Computed values

| crystal | symmetry | case | method | remark | result | lab value |
|---|---|---|---|---|---|---|
| β-nickel dihydroxide(01$\bar{1}$3) surface | - | outermost layer H (out of NiH$_{2}$), subsurface O, NiH (out of NiH$_{2}$) and O, from the bulk band edges | r2SCAN+U+rVV10 | - | electron affinity χ 0.73 eV | - |
| CaSnP$_{4}$O$_{12}$ | C2/c | - | DFT-r2SCAN | - | hull distance 56 meV per atom; cohesive energy E$_{c}$ 5.32 eV per atom; mass density 2.91 g/cc; formation energy with SOC -2.370 eV per atom | - |
| BaSi$_{7}$P$_{10}$ | P1 | H in an interstitial position | DFT-HSE06 | - | E(+/0) - E$_{VBM}$ 1.35 eV; E$_{CBM}$ - E(+/0) 0.03 eV; E(0/-) - E$_{VBM}$ 1.38 eV; E$_{CBM}$ - E(0/-) 0.00 eV | - |
| Ba(NH$_{3}$)(BH$_{4}$)$_{2}$(100) surface | Pnma | outermost layer 2 H (out of H$_{2}$B), subsurface B (out of H$_{2}$B) and H, from the bulk band edges | DFT-r2SCAN | - | electron affinity χ 1.38 eV | - |
| strontium zirconium tin oxide (Sr$_{2}$ZrSnO$_{6}$) | Fm$\bar{3}$m | (210)-oriented surface, outermost layer a half-occupied layer of Sr$_{2}$O$_{2}$, subsurface ZrSnO$_{4}$, from the bulk band edges | DFT-HSE06 | - | ionisation energy 5.63 eV | - |
| magnesium cadmium telluride (Mg$_{3}$CdTe$_{4}$) | P$\bar{4}$3m | Al atom occupying a Mg lattice site, growth conditions most conducive to defect formation | r2SCAN+rVV10 with HSE06 band edges | - | energy of defect formation with the Fermi level at the gap centre 0.05 eV | - |
| 4H-SiC | P63mc | C on Si's site next to interstitial O | DFT-r2SCAN | C_Si–O_i can rearrange into a lower defect | binding energy (isolated defects minus complex) for (C$_\text{Si}$-O$_\text{i}$)$^{×}$ from C$_\text{Si}^{×}$ + O$_\text{i}^{×}$ 1.02 eV | - |
| Ag2GaBO4 | I-4 | O vacancy | DD-RSH-CAM | further charges may be stable | E(2+/0) - E$_{VBM}$ 2.21 eV; E$_{CBM}$ - E(2+/0) 1.00 eV | - |
| magnesium iridium oxide (Mg$_{3}$IrO$_{6}$) | R$\bar{3}$ | (11$\bar{2}$0)-oriented surface, outermost layer a half-occupied layer of Mg, subsurface O | DFT-r2SCAN | - | magnetic moment within the atomic spheres of the uppermost Ir atoms 1.06 μB | - |
| BaSe2 | C2/c | N on Se's site | r2SCAN+rVV10 with HSE06 band edges | - | emission linewidth at 300 K for hole capture by the -1 charge state 0.39 eV | - |
| C40 VSi2 | P6422 | (10-11) surface, ending in 2 Si over Si | DFT-r2SCAN | - | E$_{vac}$ − E$_{F}$ 5.10 eV | VSi2 (P6222): work function = 3.2 eV (298 K) |
| clinoenstatite-type magnesium metagermanate | - | Cl atom occupying an O lattice site, 8f (0.12, 0.26, 0.12), growth conditions giving the lowest defect formation energy | r2SCAN with HSE06 band edges | - | ΔE$_{f}$(q = +1) with the Fermi energy at the VBM -0.86 eV; ΔE$_{f}$(q = -1) with the Fermi energy at the VBM 7.13 eV | - |
| Ba-Pt compound Ba$_{4}$Pt | P2/m | (001)-oriented surface, outermost layer Ba, subsurface Ba and Pt | r2SCAN+rVV10 | - | E$_{vac}$ − E$_{F}$ 2.48 eV | - |
| CuAlGeS$_{4}$ | I$\bar{4}$ | Sb atom occupying a Ge lattice site | DFT-HSE06 | - | E(+/0) - E$_{VBM}$ 1.44 eV; E$_{CBM}$ - E(+/0) 1.53 eV; E(0/-) - E$_{VBM}$ 1.72 eV; E$_{CBM}$ - E(0/-) 1.25 eV | - |
| monoclinic zirconium oxide | - | Ti–vacancy pair moving on the Zr sublattice, 4- charge state | DFT-r2SCAN | this method missed its lab check | energy barrier to migration along [0 0 1] 2.28 eV | - |
| Ag2ZnIn2S5 | Cm | Zn on In's site, site 2a at 0.81 0 0.8, in the growth that favours it most | r2SCAN with HSE06 band edges | - | ΔE$_{f}$(q = 0) with the Fermi energy at the VBM 0.52 eV; ΔE$_{f}$(q = -1) with the Fermi energy at the VBM 0.63 eV | - |